r2SCAN gives sulfur replacing platinum at the intrinsic stacking fault on the (111) plane in Pt (No. 225) (remark: this method missed its lab check; a lower structure may be missing) a change in fault energy per 1% of sites, estimated for a dilute random solid solution of -23.4 mJ/m².

r2SCAN gives Be on Os's site at the I2 stacking fault on (0001) in Os (P63/mmc) (remark: this method missed its lab check; the reference site may not be converged) a change in fault energy per 1% of sites, estimated for a dilute random solid solution of -19.5 mJ/m².